an isolated slab with 6 metal-atom layers built from bulk P42/nmc HfO2 in the (001) orientation (indexed on a 3.6 × 3.6 × 5.2 Å cell, bare) was studied in one-shot HSE06 on r2SCAN+rVV10 orbitals and geometries (remark: not checked against measurements; it may have no barrier to the lower form; only metastable), where its surface energy (mean of both faces) equals 1.33 J/m2 and its energy relative to the bulk monoclinic (P21/c) phase equals 507.9 meV per cation.
Within LDA on r2SCAN+rVV10 geometries, a freestanding (101)-oriented monoclinic ZrO2 (P21/c) thin film with a thickness of 8 cation layers (with 2 H2O taken up on each face per 42 Å² cell) (remark: the same calculation in r2SCAN+rVV10 missed its lab check) is found to have a surface energy (mean of both faces, relative to the crystal and free H2O at 0 K) of 0.23 J/m2 and an energy change from the bare film (per H2O taken up, negative if favorable) of -2.116 eV.
a polar o-phase (Pca21) Hf0.5Zr0.5O2 (100) film with 4 layers of metal ions and vacuum on both sides (polar axis c, Hf and Zr in alternate planes, with 2 H2O taken up on each face per 26 Å² cell) was studied in r2SCAN on r2SCAN+rVV10 geometries (remark: the same calculation in r2SCAN+rVV10 missed its lab check), where its surface energy (mean of both faces, relative to the crystal and free H2O at 0 K) equals -0.12 J/m2.
a free-standing (01-11) film of 6 cation layers cut from hexagonal (P-3m1) La2O3 (indexed on a 3.9 × 3.9 × 6.1 Å cell, 2×1 cell, with 3 HF taken up on each face per 55 Å² cell) was studied in r2SCAN on r2SCAN+rVV10 geometries (remark: not checked against measurements), where its surface energy (mean of both faces, relative to the crystal and free HF at 0 K) equals -1.07 J/m2, its energy relative to the bulk hexagonal (P-3m1) phase and free HF at 0 K equals -305.5 meV per cation and its energy change from the bare film (per HF taken up, negative if favorable) equals -2.077 eV.